magnesium chromite (MgCr$_{2}$O$_{4}$) [Fd$\bar{3}$m, no. 227] | PBEsol (remark: not the ground state) | ΔE$_{f}$: -2.26 eV/atom; vs experiment: formation enthalpy = -1783.6 kJ/mol (picrochromite, 298.15 K)
PZT 50/50 (Pb$_{2}$ZrTiO$_{6}$) [Pmm2, no. 25] | SevenNet-l3i5 (machine-learned potential) | cell volume per atom: 14.5 Å³/atom
iron monosilicide (FeSi) [P6/mmm, no. 191] | PET-OMat-S (machine-learned potential) | ΔE$_{f}$: -0.31 eV/atom; vs experiment: FeSi (P213): formation enthalpy = -19 kcal/mol (298 K)
antiperovskite Co$_{3}$ZnN | r2SCAN (remark: doubtful: it includes the strain energy of another functional's geometry) | ΔE$_{f}$: -0.09 eV/atom
MgHgS2 [R3m], -2.4% uniaxial strain along [11-20] | PET-MAD-S 1.6 (machine-learned potential) | cell volume per atom: 24.2 Å³/atom
Gd$_{6}$Pt$_{13}$Ge$_{4}$ [Im$\bar{3}$m, no. 229] | PBE+U | magnetization M: 1.85 μ_B/atom
PbSnSSe [Amm2, no. 38], at 2 GPa | r2SCAN | a-axis lattice constant: 4.221 Å | b-axis lattice constant: 4.172 Å | c lattice constant: 11.64 Å | crystal density: 7.080 g/cm3 | average nearest-neighbor distance ⟨d$_{NN}$⟩: 2.693 Å | shortest Pb nearest-neighbour distance: 2.746 Å
MgZnO$_{2}$ [P4/mmm, no. 123] | LDA | ΔE vs. R$\bar{3}$m order: -4.421 meV atom⁻¹
GaBP$_{2}$ [P$\bar{4}$m2, no. 115] | r2SCAN+D3(BJ) | bulk elastic modulus: 123 GPa
In$_{3}$PSb$_{2}$ [I$\bar{4}$m2, no. 119] | SevenNet-0 (machine-learned potential) (remark: without LO-TO splitting) | highest optical phonon frequency at Γ: 261 cm-1
tin(IV) sulfide (SnS$_{2}$) [P4$_{2}$/mnm, no. 136] | PBE | softest optical mode frequency at q = 0 (negative if unstable): -83.58 cm-1
antimony sulfide (Sb$_{2}$S$_{3}$), 2D slab, +0.8% uniaxial strain along a shortest lattice vector | PBE+D4 | ionization potential (IP): 5.75 eV
Sc$_{4}$GaAlAs$_{6}$ [P3m1, no. 156] | HSE03 | calculated E$_{g}$: 1.41 eV
corundum-type indium(III) oxide, +3% uniaxial strain along [0001], other dimensions held | PBE0@PBE | calculated direct band gap: 3.197 eV; vs experiment: unstrained In2O3 (cubic, Ia-3): band gap = 2.8 eV
Ta$_{3}$WC$_{4}$ [C2/m, no. 12], -3% biaxial strain in the (001) plane | PET-OMAD-S (machine-learned potential) | cell volume per atom: 10.4 Å³/atom
delta3-molybdenum mononitride, +2.4% biaxial strain in the (0001) plane | LDA | mean density of states in a window of roughly ±0.4 eV centred on E$_{F}$: 0.391 states/eV per atom
GeBiInSe4, sheet | r2SCAN | ionization potential (IP): 5.92 eV
W3TiSe6Te2 [Pmm2] | PBE+D3(BJ) | crystal density: 8.642 g/cm3 | average nearest-neighbor distance ⟨d$_{NN}$⟩: 2.570 Å | a-axis lattice constant: 3.361 Å | b-axis lattice constant: 13.00 Å | c lattice constant: 5.842 Å | mean bond length between the Ti site and its 6 nearest neighbours: 2.609 Å
rock salt silver(I) chloride [Fm$\bar{3}$m, no. 225], on the lattice of AgBr | PBE+D3 | elastic constant C$_{11}$: 21.15 GPa | elastic constant C$_{12}$: 23.55 GPa | elastic constant C$_{44}$: 7.34 GPa; vs experiment: unstrained AgCl (Fm-3m): C44 = 6.25 GPa (single crystal, 293 K, ultrasonic); unstrained AgCl (NaCl structure, Fm-3m): C11 = 60 GPa; unstrained AgCl (NaCl type, Fm-3m): C12 = 36.2 GPa (single crystal, 298 K)
InB$_{2}$N$_{3}$ [Fmm2, no. 42] | HSE06@PBE | calculated E$_{g}$: 3.23 eV
Li$_{2}$CaSi [P4/mmm, no. 123], P4/mmm order with 33% unlike pairs | MACE-MPA-0 (machine-learned potential) | cell volume per atom: 20.7 Å³/atom
YSbO$_{4}$ [I4$_{1}$/amd, no. 141] | SCAN | electron effective mass: 0.42 m_0
KScSn$_{2}$O$_{6}$ [Pmm2, no. 25] | PBEsol | ΔE$_{f}$: -2.08 eV/atom
Hf$_{2}$ZrSiS$_{8}$ [Cm, no. 8] | MACE-MPA-0 (machine-learned potential) | cell volume per atom: 23.7 Å³/atom